Computed values

[r2SCAN with spin-orbit coupling] cinnabar-type HgTe: fraction of the CBM spin texture along a single axis (r2SCAN) = 89 %, valley splitting Δv of the valence band edge at the r²SCAN level = 0.000 meV
[r2SCAN with spin-orbit coupling] BiTeCl (space group P6_3mc, No. 186): fraction of the CBM spin texture along a single axis (r2SCAN) = 50 %, valley splitting Δv of the valence band edge at the r²SCAN level = 0.000 meV
[r2SCAN with spin-orbit coupling] ZnGaSbTe (space group R3m, No. 160): fraction of the CBM spin texture along a single axis (r2SCAN) = 50 %, r2SCAN overall share of conduction-band-edge spins along a single axis = 50 %, valley splitting Δv of the valence band edge at the r²SCAN level = 0.000 meV